crystal & space group & system & theory & remark & result & expt. \\
\hline
In5AlAs2Sb4 & P3m1 & - & HSEsol & - & calculated bandgap energy 0.00 eV & - \\
ordered Sc₀.₇₅In₀.₁₂₅Al₀.₁₂₅N & No. 47 & -1.5% axial strain in the [100] direction & PET-OMat-S+D3(BJ) (machine-learned potential) & - & elastic strain energy 3.099 meV per atom; uniaxial stress (tension positive) -5.968 GPa & - \\
F3 Fe2 O1 & No. 63 & (001) in-plane biaxial strain of +0.5% & LDA+U & not the ground state & largest local magnetic moment (spin contribution) 4.061 μ_B & - \\
B2 TiAl & No. 221 & - & PBEsol & - & electronic DOS in a window of about ±0.2 eV centered on the Fermi energy 1.206 states/eV per atom; mean Fermi velocity ⟨vF⟩ 2.696 10⁵ m/s & - \\
ScPbPBr2 & P-6m2 & on the lattice of ScPbPI2 & rVV10 & - & hole effective mass (harmonic mean over directions) 1.370 m₀ & - \\
Co1 Os1 Sb4 & No. 10 & (001) in-plane biaxial strain of +2% & r²SCAN & - & calculated bandgap energy 0.00 eV & - \\
Al2 O6 Sr1 Ti1 & No. 123 & - & r²SCAN & - & mean atomic volume 9.8 Å3/atom & - \\
ZrTa2N3 & C2/m & +0.75% uniaxial strain along [001] & PET-OMat-S (machine-learned potential) & - & mean atomic volume 11.3 Å3/atom & - \\
Mg3 S2 Se1 & No. 8 & - & vdW-DF2 & - & me* 0.23 m₀ & - \\
Mo1 Se2 & - & ultrathin sheet, biaxial in-plane strain ε = -1% & CHGNet 0.3.0 (machine-learned potential) & - & elastic strain energy 3.034 meV per atom; mean in-plane 2D stress (positive = tensile) -1.609 N/m & - \\
Bh CoPt & No. 187 & - & optB86b-vdW & - & calculated bandgap energy 0.00 eV & CoPt (phase not stated): band gap = 0 eV (metallic, no gap) \\
Mo1 Se1 Te1 & - & ultrathin sheet & r²SCAN & - & calculated bandgap energy 1.48 eV & - \\
Rb2Te & P63/mmc & at 6 GPa & LDA & - & ΔV/V -18.65 % & - \\
In2Ga2AlN5 & Imm2 & -1% biaxial strain in the (001) plane & LDA & - & calculated smallest valence-to-conduction band gap at the same k-point 0.935 eV & - \\
ordered K₀.₅Na₀.₅Cl & No. 164 & (0001) in-plane biaxial strain of +1.5% & PBE & - & minimum optical phonon frequency ω_min at the Γ point (imaginary modes negative) 84.92 1/cm; average high-frequency dielectric constant 2.373 & - \\
Bi1 Te2 Tl1 & No. 166 & - & SevenNet-0 (machine-learned potential) & - & VRH shear modulus G 12.23 GPa; Hill-averaged Young's modulus 31.69 GPa; single-crystal elastic constant C11 45.66 GPa; single-crystal elastic constant C12 15.49 GPa; single-crystal elastic constant C13 20.07 GPa; single-crystal elastic constant C33 32.34 GPa & - \\
Si4GeC3 & Cm & -0.75% uniaxial strain along [010] & revPBE & - & electronic DOS in a window of about ±0.2 eV centered on the Fermi energy 0.140 states/eV per atom & - \\
As4 Ge3 & No. 173 & - & PBEsol & - & formation enthalpy 0.19 eV/atom & - \\
Cl6 Ru1 Ti1 & - & ultrathin sheet & RPBE & - & ionization energy 5.80 eV & - \\
ordered PtGe₀.₅Si₀.₅ & No. 31 & under +3.6% shear between [001] and [100] & PET-OMAD-S (machine-learned potential) & - & elastic strain energy 5.399 meV per atom; τ_shear 3.120 GPa & - \\
Zr2Ti2Si3Ge & Pm & +0.75% shear strain between [100] and [001] & MACE-MPA-0 (machine-learned potential) & - & elastic strain energy 0.249 meV per atom; τ_shear 0.645 GPa & - \\
Co3 Mn3 Pt2 & No. 115 & +1% axial strain in the [001] direction & PBE & - & lattice parameter along the a axis 3.681 angstrom; length of lattice vector c 7.704 angstrom; density 11.64 g/cm3; mean NN distance 2.603 angstrom; shortest Co–neighbor distance in the first coordination shell 2.603 angstrom; distance from Co to its farthest first-shell neighbor 2.718 angstrom & - \\
AlCu2InO4 & C2/m & - & MACE-MPA-0 (machine-learned potential) & - & K0 141 GPa & - \\
Mg4 S9 Ta2 & No. 165 & - & TPSS & - & me* 0.54 m₀ & - \\